With PBEsol, we obtain for TiRhZn [P-3m1] a K0 of 175 GPa.
With r²SCAN+D3(BJ), we obtain for YSc2H3I6 [Cm] a K0 of 28 GPa.